At the r2SCAN level, the (110) surface of cubic Na3PSe4 in I-43m (ending in half a plane of Na over Se, from the bulk band edges) shows an E_vac − E_VBM of 4.3 eV.

At the r2SCAN level, a (001) slab of HfZrMnRh in #99 (top layer Rh, then Hf and, on the other side, top layer Zr, then Mn) shows a mean E_surf of 2.24 J m⁻² and a mean tensile surface stress averaged over in-plane directions of 1.7 N/m.

At the r2SCAN with HSE06 band edges level, the As interstitial in c-Si (in the growth that favours it most) shows an E_form at the VBM (q = +1) of 3.59 eV, an E_form at the VBM (q = 0) of 4.06 eV and an E_form at the VBM (q = -1) of 4.95 eV.

At the HSE06 level, a (100) slab of K2ReOCl5 in #62 (top layer half a plane of O2Cl2, then Re, 2 Cl, 2 K, Cl, 2 Cl, Cl, 2 K, 2 Cl, Re and O2Cl2, from the bulk band edges) shows an electron affinity χ of 4.2 eV.

According to HSE06, a missing Sc atom in Sc2Se3 in #70 (site 16g at 0.12 0.12 0.38) has a transition level (-1/-3) above Ev of 0.66 eV and a transition level (-1/-3) below Ec of 0.80 eV.

According to r2SCAN, a (111) slab of FeSi-type RuSi in #198 (top layer Ru, then 3 Si) has a workfunction of 4.7 eV.

According to r2SCAN with HSE06 band edges, a missing Na atom in Na2UF8 in #139 (in the growth that favours it most) has a formation energy (EF = Eg/2) of 1.58 eV.

According to r2SCAN+rVV10 with HSE06 band edges, a missing Al atom in Ca5Al2Sb6 in #55 (in the growth that favours it most) has a formation energy (EF = Eg/2) of 0.82 eV.